First-principles data

Formula  Symmetry  System  Functional  Remark  Result
elementary step BHOC(CH$_3$)(CHC(CH$_3$)(O))* → BOC(CH$_3$)(CHC(CH$_3$)(O))* + H* over the Cu(111) slab  -  -  r²SCAN+rVV10//rev-vdW-DF2  the same calculation in rev-vdW-DF2 missed its lab check  forward activation barrier from the adsorbed reactant 0.37 eV
a free-standing (011) film of 8 cation layers cut from monoclinic (P21/c) HfO2  -  with 3 HF taken up on each face per 37 Å² cell  r²SCAN+rVV10  not checked against measurements  separation of cation layers 1 and 2 (layer 1 outermost, mean of the two faces) 1.588 angstrom; separation of cation layers 2 and 3 (layer 1 outermost, mean of the two faces) 2.108 angstrom; separation of cation layers 3 and 4 (layer 1 outermost, mean of the two faces) 1.564 angstrom; separation of cation layers 4 and 5 (layer 1 outermost, mean of the two faces) 2.124 angstrom
corundum (alumina)  -  hafnium substitutional on aluminum, direction-averaged, q = +1, n$_{def}$ = 1e20 cm⁻³, carrier-phonon scattering not included  PBEsol (partly with r²SCAN force constants) + T-matrix and Boltzmann transport  the same calculation in r2SCAN missed its lab check on dopants that give free carriers; the defect's scattering is probably a little low; may not be converged in the phonon mesh  κ$_L$ reduction at 300 K 32 %; increase in thermal resistivity at 300 K 13 m K/kW
TaCl$_4$(CO)⁻ formation by gas-phase elimination of atomic Cl from TaCl$_5$(CO)⁻  -  -  ωB97M-V//ωB97X-D3(BJ)  not checked against measurements  fragmentation energy at 0 K 3.58 eV
gas-phase dissociation GaMe2(tBu)⁻ → GaMe2 + tBu⁻  -  -  ωB97M-V//ωB97X-D3(BJ)  not checked against measurements; the ion is at best metastable  fragmentation energy at 0 K 2.86 eV
bare TiSi$_2$ (C54) (001)  -  reaction SiMe3(NMe2) → SiMe3* + NMe2* (with further changes of bonds; SiMe3(NMe2) = (dimethylamino)trimethylsilane), in-plane cell area 1.57 nm², pressure of the gas 10 Pa  transition-state theory on optB88-vdW//r²SCAN+rVV10  r2SCAN+rVV10 missed its lab check on sticking probabilities; includes a rearrangement of the surface; the slab has a lower form  base-10 logarithm of the unimolecular rate constant from the adsorbed state in s⁻¹ at 250 °C 1.7
amorphous In-Ga-Zn-O (In:Ga:Zn = 4:1:1)  -  O atom (bonded to 2 In and 1 Ga at 1.86 to 2.13 Å), defect-free, melt-quenched sample 1  r²SCAN with semicore states  such values missed their lab check; a learned potential made the glass  ¹⁷O C_Q 3.37 MHz
*CH$_2$CC + *O → *CHCC + *OH on Ru(0001)  -  -  harmonic transition-state theory on r²SCAN+rVV10//rev-vdW-DF2  the same calculation in rev-vdW-DF2 missed its lab check on barriers  log10(k$_f$/s⁻¹) at 200 °C, per site at unit coverages -5.6; log10(k$_f$/s⁻¹) at 300 °C, per site at unit coverages -2.3; log10(k$_f$/s⁻¹) at 400 °C, per site at unit coverages 0.0; log10(k$_{rev}$/s⁻¹) at 300 °C, per site at unit coverages 3.4
elementary step BH$_2$OC(CH$_3$)(CHC(CH$_3$)(O))* → BHOC(CH$_3$)(CHC(CH$_3$)(O))* + H* over the Ir(111) slab  -  -  RPBE//rev-vdW-DF2  not checked against measurements  energy of reaction with all species adsorbed separately -0.12 eV
monoclinic (P21/c) ZrO2 with N on 3.12% of the anion sites and H on 3.12% of the anion sites  -  Zr$_{32}$O$_{60}$N$_2$H$_2$ supercell, zero stress  r²SCAN+rVV10  not checked against measurements  shortest pseudocubic lattice parameter 5.145 angstrom; pseudocubic lattice parameter b$_{pc}$, with a$_{pc}$ ≤ b$_{pc}$ ≤ c$_{pc}$ 5.217 angstrom; pseudocubic long-axis length 5.310 angstrom
the reaction Al(CH3)* → Al* + CH3* on Al-terminated Al3Ta(110)  -  -  rev-vdW-DF2  this method puts whole depositions too far uphill  energy of reaction with all species adsorbed separately -0.06 eV
the reaction CpH* → (Cp)* + H* on Si-terminated tetragonal MoSi2(112)  -  -  RPBE//rev-vdW-DF2  -  forward activation barrier from the adsorbed reactant 1.09 eV; transition-state energy referenced to the vapour-phase reactant 0.24 eV
4H-silicon carbide  -  nitrogen-nitrogen pair (N$_{\mathrm{i}}$–N$_{\mathrm{i}}$), 4H polytype, charge +1, spin 1/2, about C1 symmetry, nucleus: N with 1 C at 1.39 Å and 2 Si at 1.67 to 1.73 Å, part of the defect, 2.14 Å from the atom with the most spin  DFT-HSE06  this charge is never the stable one  smallest-magnitude principal value of the ¹⁴N hyperfine tensor -2.44 MHz; nitrogen-14 hyperfine interaction tensor eigenvalue with the middle absolute value -2.68 MHz; principal ¹⁴N hyperfine coupling constant of largest magnitude 24.7 MHz; core-polarization correction to the ¹⁴N Fermi-contact hyperfine coupling -9.10 MHz
alpha-quartz silica  P3$_2$21  fluorine-vacancy pair (F$_{\mathrm{O}}$–V$_{\mathrm{Si}}$), charge 0, C1 symmetry, local vibrational mode: the highest of 2, mainly a stretch of O-O, in a phonon gap  RPBE at r²SCAN's lattice  its lab check passed, but had no case like this  vibrational frequency in the harmonic approximation 908 cm⁻¹
initially clean MgO(100) with 8.5 adsorbed HBr molecules per nm²  -  in-plane supercell area: 1.41 nm2  r²SCAN+rVV10  a rebuilt layer, which a real surface needn't reach; from a provisional projection  mean ICOHP per H-O bond, added H with 1 O neighbors -9.47 eV; mean hydrogen–oxygen bond order (ICOBI) for added hydrogen bound to 1 O 0.78
the gas-phase dissociative ionization e⁻ + RhMe(CO)3 → Rh(CO)3⁺ + CH3 + 2 e⁻  -  -  r²SCAN-D4//ωB97X-D3(BJ)  not checked against measurements  reaction threshold energy from thermochemistry at 0 K 9.93 eV
amorphous In-Ga-Zn-O (In:Ga:Zn = 1:2:1)  -  O atom (bonded to 1 In and 2 Ga at 1.85 to 2.20 Å), defect-free, melt-quenched sample 4  DFT-r2SCAN  such values missed their lab check; a learned potential made the glass; the sign means little, as η is near 1  ¹⁷O C_Q 3.31 MHz; EFG asymmetry parameter η 0.98
gaseous ethylmethylamine (HNEtMe)  -  C atom (bonded to 2 H, N and C), free molecule  r²SCAN+rVV10  -  shortest C–H bond length 1.10 angstrom; longest C-H bond distance 1.11 angstrom; r(C-N) 1.45 angstrom; length of the C–C bond 1.52 angstrom
gaseous GeF  -  name: fluorogermylidyne radical  ωB97X-D3(BJ)  -  Hirshfeld atomic charge of Ge 0.26 e; Hirshfeld atomic charge of F -0.26 e; Hirshfeld N$_α$ − N$_β$ for the Ge atom 0.94; Hirshfeld N$_α$ − N$_β$ for the F atom 0.06
diffusion of the Al vacancy along the coincidence interface of RuAl(110) with Ta-terminated WC-type TaN(0001)  -  matched at 6:10 surface cells, rotated by 24.7°, TaN strained by 1.6% and -0.5%  RPBE  the same calculation in r2SCAN missed its lab check; an idealized interface; not relaxed in its magnetic state  excess migration barrier over bulk for the easiest direction 0.25 eV; migration barrier in the easiest direction minus the bulk's, plus the segregation energy -0.83 eV
gaseous Ge(OH)⁺  -  singlet, cation of: hydroxogermanium  ωB97X-D3(BJ)  -  Ge-O internuclear distance 1.664 angstrom
O vacancy near the amorphous HfO$_2$/amorphous InGaZnO$_4$ interface  -  2.4 Å into the amorphous InGaZnO4 from interface 1, total charge +1, reaction: H in the O vacancy → the vacancy + H on a nearby anion  DFT-r2SCAN  one path at one site in one model; the products have a lower arrangement; only H's modes are counted; not checked against measurements  zero-point energy correction to the forward activation energy, with hydrogen -0.052 eV; ZPE(TS) − ZPE(initial state), D isotope -0.037 eV; zero-point energy correction to the reverse barrier for hydrogen -0.170 eV; ZPE(transition state) − ZPE(final state) for deuterium -0.120 eV; change in reaction energy due to zero-point energy, for hydrogen 0.118 eV; zero-point vibrational energy (ZPVE) correction to the energy of reaction, deuterium case 0.083 eV
tetragonal (P42/nmc) ZrO2 with Ge on 12.5% of the cation sites  -  stress-free, one quasi-random Zr28Ge4O64 cell  DFT (LDA)  not checked against measurements; the tetragonal cell is distorted, and is tetragonal only on average  shortest pseudocubic lattice parameter 4.992 angstrom; pseudocubic lattice parameter b$_{pc}$, with a$_{pc}$ ≤ b$_{pc}$ ≤ c$_{pc}$ 5.015 angstrom; pseudocubic long-axis length 5.155 angstrom
PFO* dissociation to PO* + F* at the (111) surface of rhodium  -  -  harmonic transition-state theory on RPBE//rev-vdW-DF2  -  log10 of the forward rate constant in s⁻¹ at 200 °C 4.7; log10 of the forward rate constant in s⁻¹ at 300 °C 6.3; log10 of the forward rate constant in s⁻¹ at 400 °C 7.3; log10(k$_{rev}$/s⁻¹) at 300 °C, per site at unit coverages 8.6
N dangling bond (backed by three Ga) with O in place of the N near the interface of Al2O3 on Al0.25Ga0.75N(0001)  -  at a depth of 1.2 Å in Al$_{0.25}$Ga$_{0.75}$N, measured from interface 2 between its N face (000$\bar{1}$) and Al$_2$O$_3$  HISS  one site in one model; shallow levels aren't counted  equilibrium defect charge state across the full band gap of Al$_{0.25}$Ga$_{0.75}$N 0.00 e
hafnon (hafnium silicate)  -  silicon-site vacancy, charge -2, spin 1, about C2 symmetry, nucleus: Hf with 8 O at 1.98 to 2.42 Å, 2.13 Å from the atom with the most spin, mean of 2 alike  PBEsol on HSE06 geometries  this charge is never the stable one  net unpaired spin inside the atomic Voronoi polyhedron -0.006 electrons
the gas-phase reaction GaCl2(O2CH) → GaCl2 + O2CH  -  -  r²SCAN-D4//PBE0-D3(BJ)  not checked against measurements  bond-breaking enthalpy at 298 K 399.9 kJ mol⁻¹
gas-phase reaction B(CH2Ph)Cl2 → BCl2 + CH2Ph  -  -  ωB97M-V//PBE0-D3(BJ)  not checked against measurements  bond-breaking enthalpy at 298 K 392.4 kJ mol⁻¹; ΔG (298 K, 1 bar) 338 kJ mol⁻¹; ΔG (500 K, 1 bar) 299 kJ mol⁻¹; ΔG (700 K, 1 bar) 259 kJ mol⁻¹
Si$_2$N$_2$O in the amorphous state  -  reaction Si-N + NH3 → Si-NH2 + H-N of one molecule with one Si-N bond, one site picked for a low product, d(Si–N) = 1.87 Å, CN(attacked Si) = 1 O + 3 N, CN(leaving N) = 3 Si, ∠Si–N–Si = 89° and 153° to this bond  rev-vdW-DF2 on r²SCAN+rVV10 geometries  the same calculation in r2SCAN+rVV10 missed its lab check on reaction energies; a learned potential made the glass  overall reaction energy from the free gas molecule and guest-free glass to the product (negative if downhill) -0.82 eV
wurtzite AlN with Zn on 12.5% of the cation sites and compensating vacancies on 4.17% of the N sites  -  stress-free, one quasi-random Al42Zn6N46 cell  r²SCAN+rVV10  this method missed its lab check  electromechanical coupling coefficient k_t² 7.0 %
perovskite-structured SrHfO$_3$  -  -1% biaxially strained (001) film, P21/m structure, pseudo-cubic axes a ≤ b, single-domain fixed-strain response at 0 K  r²SCAN+rVV10 with its own Born charges and ε∞  not checked against measurements  static dielectric constant ε$_0$ in the a direction 23.4; b-axis static dielectric constant 24.7; static relative permittivity along the c axis 28.1
post-reaction complex of the ligand exchange IrF$_6$ + AlH(CH$_3$)$_2$ → IrHF$_5$ + Al(CH$_3$)$_2$F in the gas phase  -  quartet PES  ωB97X-D3(BJ)  -  separation of the aluminum and fluorine atoms between which the reaction forms a bond 1.66 angstrom; Mayer bond order of the Al–F bond formed in the reaction 1.10